Calculated properties

Formula & Space group & System & Theory & Magnetic moment of Cr [μB] \\
\hline
titanium diboride & P6/mmm & Cr dopant on a Ti site & RPBE on r²SCAN geometries & 0.95 \\